DFT results

HfTiGe₂O₈ (Pm), +2.4% [010] uniaxial strain
functional: DFT-PBEsol
V/N: 17.0 Å³ per atom

Bi₄TeSe₅, 2D sheet
functional: DFT-PBE
remark: doubtful
electron affinity: 5.00 eV

A-type Y2O3 (P-3m1), at 10 GPa
functional: DFT-PBE
hole effective mass (harmonic mean over directions): 0.876 m0

Y₃TiO₆ (P6̄2m), +2.25% equibiaxial strain in (0001)
functional: DFT-r2SCAN
remark: doubtful
energy difference ΔE with respect to the unstrained lattice: 7.671 meV per atom